{"compound": "Cs2KCa2F7", "space_group": "I4/mmm", "method": "HSE06 hybrid DFT", "net spin moment [μ_B/atom]": 0.00}
{"compound": "LiPdZnGe", "space_group": "F-43m", "method": "r2SCAN meta-GGA", "net spin moment [μ_B/atom]": 0.00}
{"compound": "silver iodide", "space_group": "F-43m", "method": "DFT-LDA", "net spin moment [μ_B/atom]": 0.00}
{"compound": "KTaW2O9", "space_group": "C2", "method": "r2SCAN meta-GGA", "net spin moment [μ_B/atom]": 0.00}
{"compound": "AgAl2", "space_group": "I4/mmm", "method": "DFT (PBEsol)", "net spin moment [μ_B/atom]": 0.00}
{"compound": "BeSn2F6", "space_group": "C2", "method": "r²SCAN+rVV10", "net spin moment [μ_B/atom]": 0.00}
{"compound": "rubidium hydroxide", "space_group": "Cmc2_1", "method": "r²SCAN+rVV10", "net spin moment [μ_B/atom]": 0.00}
{"compound": "CsFeI4", "space_group": "I-4", "method": "r2SCAN meta-GGA", "net spin moment [μ_B/atom]": 0.00}
{"compound": "orthorhombic cobalt ditelluride", "space_group": "Pnnm", "method": "r²SCAN+rVV10", "net spin moment [μ_B/atom]": 0.33}
{"compound": "CaAuH", "space_group": "P63/mmc", "method": "r2SCAN meta-GGA", "net spin moment [μ_B/atom]": 0.00}
{"compound": "ordered Rb0.5K0.5NaO", "space_group": "Pmma", "method": "r2SCAN meta-GGA", "net spin moment [μ_B/atom]": 0.00}
{"compound": "strontium tellurite", "space_group": "P1", "method": "r2SCAN meta-GGA", "net spin moment [μ_B/atom]": 0.00}